Calculated properties

HSE06//r2SCAN+rVV10 predicts that an initially adsorbate-free β-Si3N4(0001) surface in a rearranged configuration, with N atoms replaced at an areal density of 2.0 nm⁻², each by 3 Br (1.50 nm² cell) (remark: a rebuilt layer, which a real surface needn't reach) has a shift of the vacuum level from the unmodified surface (against the potential deep in the slab) of 0.28 eV.

rev-vdW-DF2//r2SCAN+rVV10 gives initially unpassivated, dimerized germanium (100) in the buckled p(2×2) structure, after taking up 0.8 HCl per nm² by adsorption (1.28 nm² cell) (remark: r2SCAN+rVV10 missed its lab check on level shifts) a shift of the vacuum level from the unmodified surface (against the potential deep in the slab) of 0.28 eV.

RPBE//r2SCAN+rVV10 predicts that 4H-SiC(000-1) with one H on each top C atom, after adsorbing 4.1 H per nm² (0.98 nm² cell) (remark: a rebuilt layer, which a real surface needn't reach; on the hexagonally stacked one of this polytype's two terraces; r2SCAN+rVV10 missed its lab check on level shifts) has a shift of the vacuum level from the unmodified surface (against the potential deep in the slab) of 0.44 eV.

r2SCAN+rVV10 predicts that GaN(10-10) with 6.1 × 10¹⁴ OH cm⁻² replaced by Cl, starting from one OH per top Ga and one H per top N (0.99 nm² cell) has a shift of the vacuum level from the unmodified surface (against the potential deep in the slab) of 1.25 eV.

HSE06//r2SCAN+rVV10 gives HF-covered fluorinated anatase TiO2(001) (4.7 terminal F and 3.1 adsorbed HF per nm²) (1.28 nm² cell) (remark: a rebuilt layer, which a real surface needn't reach) a shift of the vacuum level from the unmodified surface (against the potential deep in the slab) of -0.65 eV.

RPBE//r2SCAN+rVV10 predicts that Cl-covered GaAs(110) at a coverage of 13.3 Cl atoms/nm², starting from the clean surface (1.35 nm² cell) (remark: a rebuilt layer, which a real surface needn't reach; r2SCAN+rVV10 missed its lab check on level shifts) has a shift of the vacuum level from the unmodified surface (against the potential deep in the slab) of 1.48 eV.